Simulation summary

* La3NPBi in P21/m, (110)-oriented surface, 7.7 Å thick film: PBEsol valence band maximum below the vacuum level 3.53 eV